DFT results

* GaScAl₂O₆ [No. 44], N-for-O substitution (N_O) (next to 2 Al and 1 Sc), 1 in 24: DFT-LDA M_tot per cell 1 μB, maximum local spin moment 0.836 μB
* BiSb₃Se₆, neutral Se vacancy (V_Se) (site 4 of 6) in a sheet, 20-atom cell: HSE03 M_tot per cell 0.000 μB, maximum local spin moment 0.000 μB
* Sn₂S₃Se [No. 156], N-for-S substitution (N_S) (site 1 of 3), 1 in 12: r2SCAN+rVV10 M_tot per cell 1 μB, maximum local spin moment 0.597 μB
* ScAl₃O₆ [No. 146], Cd-for-Sc substitution (Cd_Sc), 1 in 4: DFT (r2SCAN) M_tot per cell 0.999 μB, maximum local spin moment 0.123 μB
* TiRuIr2O8 [Pmmm], neutral Ru-on-Ir antisite (site 2 of 2), 24-atom cell: DFT-LDA (remark: doubtful) M_tot per cell 0.001 μB
* GaAl₃O₆ [No. 146], neutral Ga vacancy (V_Ga), 40-atom cell: PBE+D3 M_tot per cell 3 μB, maximum local spin moment 0.297 μB
* Al₈P₃As₂Sb₃ [No. 156], neutral Al-on-P antisite defect (Al_P) (site 3 of 3), 48-atom cell: DFT (PBE) (remark: doubtful: the moment doesn't fit the electron count, so bands are partly filled on this k-mesh) M_tot per cell 1.689 μB, maximum local spin moment 0.123 μB
* Mg₃Zn₂O₅ [No. 166], neutral Mg vacancy (V_Mg) (site 2 of 2), 40-atom cell: DFT (PBE) (remark: doubtful: the moment doesn't fit the electron count, so bands are partly filled on this k-mesh) M_tot per cell 1.698 μB, maximum local spin moment 0.144 μB
* Na₃VO₄ [No. 121], Mo-for-vanadium substitution (Mo_V), 1 in 4: DFT (PBE) M_tot per cell 1 μB, maximum local spin moment 0.594 μB
* Al₂H₃P₃O₉ [No. 176], N-for-O substitution (N_O) (2-fold site), 1 in 18: DFT (r2SCAN) M_tot per cell 1 μB, maximum local spin moment 0.505 μB
* Sc3InAlN5 [Imm2], neutral Sc vacancy (site 3 of 3), 30-atom cell: LAK (remark: doubtful: the moment doesn't fit the electron count, so bands are partly filled on this k-mesh) M_tot per cell 1.144 μB, maximum local spin moment 0.310 μB
* SnPb2Si3Ge6 [P31m], neutral Pb vacancy, 36-atom cell: DFT (PBEsol) (remark: doubtful) M_tot per cell 0.320 μB, maximum local spin moment 0.018 μB
* parascandolaite (KMgF₃), Bi-for-Mg substitution (Bi_Mg), 12.5% Bi: DFT (PBEsol) M_tot per cell 1 μB
* AlBP₂ [No. 156], Ge-for-B substitution (Ge_B) (site 3 of 3), 1 in 9: DFT (PBE) (remark: doubtful) M_tot per cell 0.102 μB, maximum local spin moment 0.011 μB
* In₃GaSe₃S [No. 156], P-for-S substitution (P_S), 1 in 4: PBE+D4 (remark: doubtful: the moment doesn't fit the electron count, so bands are partly filled on this k-mesh) M_tot per cell 0.553 μB, maximum local spin moment 0.136 μB
* GeSi₂N₄ [No. 11], neutral Si vacancy (V_Si) (site 1 of 2), 28-atom cell: SCAN (remark: doubtful) M_tot per cell 4 μB